Compound  Space group  Case  Functional  Result
CuZn2AlSe4  I-4  neutral Se vacancy  r2SCAN meta-GGA  change in net spin moment caused by a single vacancy 0.00 μB
H-type La2Si2O7  -  interstitial aluminum (Al_i)  r2SCAN meta-GGA  E_bind (single Al interstitial) -3.16 eV; voltage for inserting one aluminum atom -1.05 V; volume occupied by a single inserted Al atom 28.8 Å^3; net spin moment change of the simulation cell after inserting one aluminum atom 1 μB
Cd2ZnSe2S  Cmc2_1  -  HSE06 hybrid DFT  calculated band-gap energy 2.02 eV
GdBrF2  R-3m  -  r2SCAN meta-GGA  atomic volume 18.8 Å³/atom